DFT results

At the r2SCAN level, Ag1 As1 Hf1 O5 (space group C2/c) shows a hole mass (at 13° from the normal to the ab plane) of 6.0 m_e, a hole mass (at 13° from a) of 7.7 m_e and a hole mass (along b) of 25 m_e.

At the r2SCAN level, TlV3O6(SeO3)2 (space group P63) shows a hole mass (in the ab plane) of 2.8 m_e.

According to r2SCAN, Ba1 Li1 Lu1 O3 (space group Cmcm) has a hole mass (along c) of 2.4 m_e, a hole mass (along a) of 2.4 m_e and a hole mass (along b) of 3.3 m_e.

At the r2SCAN+U level, SrNi2TeO6 (space group R3) shows a hole mass (in the ab plane) of 10 m_e and a hole mass (along c) of 12 m_e.